First-principles data

formula  space group  system  method  computed smallest direct gap [eV]
Zn₅CdO₆  #21  -  RS-DDH+SOC  2.308
rhombohedral S  -  under an applied pressure of 0.5 GPa  HISS  3.854
NaP₃  #140  -  r2SCAN  0.962
Ga₃InPAs₃  #25  -  M08-HX  3.710